Simulation summary

Crystal; Space group; Theory; Volume at 300 K with vibrations by r2SCAN+U [Å³ per atom]
Ni₂O₄Ti; Fd-3m, #227; r²SCAN+U, at 300 K with vibrations; 10.51
MgMnO₆Ti₂; R3, #146; r²SCAN+U, at 300 K with vibrations; 10.70